According to binary-encounter-Bethe (BEB) theory on Hartree-Fock orbitals with an ωB97M-V threshold, gaseous HOCH2CH2OH (name: ethylene glycol) (remark: not checked against measurements) has an electron-impact total ionization cross section (TICS) at 100 eV of 8.44 Å², an electron-impact total ionization cross section (TICS) at 200 eV of 7.10 Å², an electron-impact total ionization cross section (TICS) at 500 eV of 4.35 Å² and an electron-impact total ionization cross section (TICS) at 1000 eV of 2.68 Å².
According to binary-encounter-Bethe (BEB) theory on Hartree-Fock orbitals with an ωB97M-V threshold, gaseous SiF3(OiPr) (name: trifluoro(isopropoxy)silane) (remark: not checked against measurements) has an electron-impact total ionization cross section (TICS) at 100 eV of 13.2 Å², an electron-impact total ionization cross section (TICS) at 200 eV of 11.4 Å², an electron-impact total ionization cross section (TICS) at 500 eV of 7.19 Å² and an electron-impact total ionization cross section (TICS) at 1000 eV of 4.49 Å².
According to binary-encounter-Bethe (BEB) theory on Hartree-Fock orbitals with an ωB97M-V threshold, gaseous C2F2 (name: difluoroacetylene) (remark: not checked against measurements) has an electron-impact total ionization cross section (TICS) at 100 eV of 5.23 Å², an electron-impact total ionization cross section (TICS) at 200 eV of 4.61 Å², an electron-impact total ionization cross section (TICS) at 500 eV of 2.96 Å² and an electron-impact total ionization cross section (TICS) at 1000 eV of 1.86 Å².
At the binary-encounter-Bethe (BEB) theory on Hartree-Fock orbitals with an ωB97M-V threshold level, gaseous GeF2I2 (name: difluorodiiodogermane) (remark: not checked against measurements) shows an electron-impact total ionization cross section (TICS) at 100 eV of 12.7 Å², an electron-impact total ionization cross section (TICS) at 200 eV of 9.95 Å², an electron-impact total ionization cross section (TICS) at 500 eV of 5.82 Å² and an electron-impact total ionization cross section (TICS) at 1000 eV of 3.53 Å².
At the binary-encounter-Bethe (BEB) theory on Hartree-Fock orbitals with an ωB97M-V threshold level, gaseous TiCl3(NSi2H6) (name: trichloro(disilylamido)titanium) (remark: not checked against measurements; Hartree-Fock's electronic state may differ from DFT's) shows an electron-impact total ionization cross section (TICS) at 100 eV of 20.1 Å², an electron-impact total ionization cross section (TICS) at 200 eV of 15.7 Å², an electron-impact total ionization cross section (TICS) at 500 eV of 9.11 Å² and an electron-impact total ionization cross section (TICS) at 1000 eV of 5.48 Å².
At the binary-encounter-Bethe (BEB) theory on Hartree-Fock orbitals with an ωB97M-V threshold level, gaseous AsO(OH) (name: hydroxooxoarsenic) (remark: not checked against measurements) shows an electron-impact total ionization cross section (TICS) at 100 eV of 6.18 Å², an electron-impact total ionization cross section (TICS) at 200 eV of 5.16 Å², an electron-impact total ionization cross section (TICS) at 500 eV of 3.15 Å² and an electron-impact total ionization cross section (TICS) at 1000 eV of 1.94 Å².
According to binary-encounter-Bethe (BEB) theory on Hartree-Fock orbitals with an ωB97M-V threshold, gaseous HfCl2(OH)2 (name: dichlorodihydroxohafnium) (remark: not checked against measurements; Hartree-Fock's electronic state may differ from DFT's) has an electron-impact total ionization cross section (TICS) at 100 eV of 12.8 Å², an electron-impact total ionization cross section (TICS) at 200 eV of 10.4 Å², an electron-impact total ionization cross section (TICS) at 500 eV of 6.23 Å² and an electron-impact total ionization cross section (TICS) at 1000 eV of 3.81 Å².
At the binary-encounter-Bethe (BEB) theory on Hartree-Fock orbitals with an ωB97M-V threshold level, gaseous MgF(OH) (name: fluoro(hydroxo)magnesium) (remark: not checked against measurements) shows an electron-impact total ionization cross section (TICS) at 100 eV of 5.26 Å², an electron-impact total ionization cross section (TICS) at 200 eV of 4.49 Å², an electron-impact total ionization cross section (TICS) at 500 eV of 2.81 Å² and an electron-impact total ionization cross section (TICS) at 1000 eV of 1.75 Å².
According to binary-encounter-Bethe (BEB) theory on Hartree-Fock orbitals with an ωB97M-V threshold, gaseous GeHMe3 (name: trimethylgermane) (remark: not checked against measurements) has an electron-impact total ionization cross section (TICS) at 100 eV of 12.3 Å², an electron-impact total ionization cross section (TICS) at 200 eV of 9.50 Å², an electron-impact total ionization cross section (TICS) at 500 eV of 5.43 Å² and an electron-impact total ionization cross section (TICS) at 1000 eV of 3.26 Å².
According to binary-encounter-Bethe (BEB) theory on Hartree-Fock orbitals with an ωB97M-V threshold, gaseous ZrCl4(NHMe2) (name: tetrachloro(dimethylamine)zirconium) (remark: not checked against measurements; Hartree-Fock's electronic state may differ from DFT's) has an electron-impact total ionization cross section (TICS) at 100 eV of 22.5 Å², an electron-impact total ionization cross section (TICS) at 200 eV of 17.8 Å², an electron-impact total ionization cross section (TICS) at 500 eV of 10.4 Å² and an electron-impact total ionization cross section (TICS) at 1000 eV of 6.26 Å².
According to binary-encounter-Bethe (BEB) theory on Hartree-Fock orbitals with an ωB97M-V threshold, gaseous GaCl2Br (name: bromodichlorogallium) (remark: not checked against measurements) has an electron-impact total ionization cross section (TICS) at 100 eV of 11.6 Å², an electron-impact total ionization cross section (TICS) at 200 eV of 9.15 Å², an electron-impact total ionization cross section (TICS) at 500 eV of 5.44 Å² and an electron-impact total ionization cross section (TICS) at 1000 eV of 3.35 Å².
At the binary-encounter-Bethe (BEB) theory on Hartree-Fock orbitals with an ωB97M-V threshold level, gaseous ZrMeCl3 (name: trichloro(methyl)zirconium) (remark: not checked against measurements; Hartree-Fock's electronic state may differ from DFT's) shows an electron-impact total ionization cross section (TICS) at 100 eV of 15.0 Å², an electron-impact total ionization cross section (TICS) at 200 eV of 11.8 Å², an electron-impact total ionization cross section (TICS) at 500 eV of 6.84 Å² and an electron-impact total ionization cross section (TICS) at 1000 eV of 4.12 Å².
According to binary-encounter-Bethe (BEB) theory on Hartree-Fock orbitals with an ωB97M-V threshold, gaseous Zr(O)H2 (name: dihydridooxozirconium) (remark: not checked against measurements; Hartree-Fock's electronic state may differ from DFT's) has an electron-impact total ionization cross section (TICS) at 100 eV of 6.76 Å², an electron-impact total ionization cross section (TICS) at 200 eV of 5.41 Å², an electron-impact total ionization cross section (TICS) at 500 eV of 3.21 Å² and an electron-impact total ionization cross section (TICS) at 1000 eV of 1.96 Å².
At the binary-encounter-Bethe (BEB) theory on Hartree-Fock orbitals with an ωB97M-V threshold level, gaseous CCl2Br2 (name: dibromodichloromethane) (remark: not checked against measurements) shows an electron-impact total ionization cross section (TICS) at 100 eV of 14.4 Å², an electron-impact total ionization cross section (TICS) at 200 eV of 11.1 Å², an electron-impact total ionization cross section (TICS) at 500 eV of 6.32 Å² and an electron-impact total ionization cross section (TICS) at 1000 eV of 3.78 Å².
At the binary-encounter-Bethe (BEB) theory on Hartree-Fock orbitals with an ωB97M-V threshold level, gaseous CoH2 (name: cobalt dihydride) (remark: not checked against measurements; its ionization threshold is unsure; Hartree-Fock's electronic state may differ from DFT's) shows an electron-impact total ionization cross section (TICS) at 100 eV of 4.18 Å², an electron-impact total ionization cross section (TICS) at 200 eV of 3.44 Å², an electron-impact total ionization cross section (TICS) at 500 eV of 2.19 Å² and an electron-impact total ionization cross section (TICS) at 1000 eV of 1.40 Å².
According to binary-encounter-Bethe (BEB) theory on Hartree-Fock orbitals with an ωB97M-V threshold, gaseous IF6 (name: iodine hexafluoride) (remark: not checked against measurements; its ionization threshold is unsure) has an electron-impact total ionization cross section (TICS) at 100 eV of 8.38 Å², an electron-impact total ionization cross section (TICS) at 200 eV of 8.02 Å², an electron-impact total ionization cross section (TICS) at 500 eV of 5.46 Å² and an electron-impact total ionization cross section (TICS) at 1000 eV of 3.52 Å².